Calculated properties

| Compound | Symmetry | Theory | Result |
|---|---|---|---|
| intermetallic Y2MgAu3Al4 | P-4m2 | DFT-r2SCAN | shear modulus 38.4 GPa; Young's modulus 102 GPa; Poisson ratio 0.33; ρ 7.56 g/cm³; bulk modulus 98.2 GPa; universal anisotropy index A^U 0.43 |
| ZrPTe | Immm | DFT-r2SCAN | DOS at the Fermi level (SOC included) 0.06 per eV per atom |
| MoNiPdPt | P4mm | DFT-r2SCAN | lightness in the CIE L*a*b* color space 85; CIE a* -1; CIELAB b* (+ yellow, − blue) -1; chroma (C*ab) 1 |
| silver nitrite (AgNO2) | C2 | DFT-HSE06 | computed E_gap 2.8 eV |
| silica (SiO2) | P-1 | DFT-r2SCAN | density-of-states mass of conduction electrons 0.65 m₀; NC (300 K) 1.3e+19 cm^-3; CB1–CB2 separation 0.51 eV; effective mass (holes) 15 m₀; m*_DOS,h 6.7 m₀; effective density of states at the valence band edge at 300 K 4.4e+20 cm^-3 |
| ScCoC | C2/m | DFT-r2SCAN | mean atomic volume 12 Å^3/atom |
| francium copper zirconium sulfide (FrCuZrS3) | Cmcm | DFT-r2SCAN | dNN(Cu–S) 2.28 Å; dNN(Zr–S) 2.60 Å; dNN(Fr–S) 3.55 Å |
| chromium arsenide (Cr2As) | P4/nmm | DFT-r2SCAN | ε′(633 nm) 5.5; optical dielectric constant (imaginary part, 633 nm) 12 |
| BaPaPO2 | P4mm | DFT-r2SCAN | P 3p orbital occupancy per atom 4.1; occupied P 3p band centre relative to the VBM -1.00 eV; O 2p orbital occupancy per atom 4.7; occupied O 2p band centre relative to the VBM -4.09 eV |
| europium nickel nitride (EuNiN) | P4_2/mmc | DFT-r2SCAN | ΔHf -0.8 eV/atom |
| Ti6Ge2Sb | P-62m | DFT-r2SCAN | bare Drude plasma energy 2.11 eV; lowest bare plasma energy over all polarisations 1.54 eV; lowest-energy plasmon 17.79 eV; plasmonic quality factor −ε1/ε2 at 633 nm 0.30; solar absorptance of an opaque sample 44 %; visible light transmission (VLT) through a 10 nm film 34 % |
| intermetallic AgGaSn | Cm | DFT-r2SCAN | dNN(Ag–Ga) 2.73 Å; first-neighbor distance r(Ga–Ga) 2.75 Å; dNN(Ag–Sn) 2.88 Å; dNN(Ga–Sn) 2.89 Å |